Computed values

| crystal | symmetry | theory | remark | result |
|---|---|---|---|---|
| BeCN₂ | No. 8 | a calculation of effective masses (r2SCAN on HSE06's structure, without spin-orbit coupling) | or more | maximum directional electron effective mass 50 mₑ; effective hole mass mh* along the direction of largest mass 50 mₑ |
| BeAlWN₃ | No. 156 | r2SCAN | or more | maximum directional electron effective mass 50 mₑ |
| RbSr2Ta3O10 | P4/mmm | a calculation of effective masses (r2SCAN on HSE06's structure, without spin-orbit coupling) | or more | maximum directional electron effective mass 50 mₑ; effective hole mass mh* along the direction of largest mass 50 mₑ |
| beta-vanadium pentoxide | - | r2SCAN+rVV10 | or more | maximum directional electron effective mass 50 mₑ |
| SrCaTiO₄ | No. 107 | r2SCAN | or more | maximum directional electron effective mass 50 mₑ |
| ScGeTe₃ | No. 148 | r2SCAN+D4 | or more | maximum directional electron effective mass 50 mₑ |
| KPbLaSe3 | Cmcm | r2SCAN | or more | maximum directional electron effective mass 50 mₑ; effective hole mass mh* along the direction of largest mass 50 mₑ |
| Ag2ZrBr6 | R-3 | r2SCAN+D4 | or more | maximum directional electron effective mass 50 mₑ |
| LiSi₆S | No. 166 | r2SCAN+rVV10 | - | maximum directional electron effective mass 17.25 mₑ; DOS effective mass of electrons mde 2.37 mₑ; vertical energy gap from the conduction band edge to the next band up 0.22 eV; minimum CB to CB+1 separation ΔE_min around the CBM 0.18 eV; smallest principal effective mass of holes 0.35 mₑ; effective hole mass mh* along the direction of largest mass 1.29 mₑ |
| GaAsCl | No. 164 | r2SCAN+rVV10 | or more | maximum directional electron effective mass 50 mₑ |
| InSn₂I₅ | No. 140 | r2SCAN | or more | maximum directional electron effective mass 50 mₑ |
| Li5CdO3 | P2/m | a calculation of effective masses (r2SCAN on HSE06's structure, without spin-orbit coupling) | or more | maximum directional electron effective mass 50 mₑ |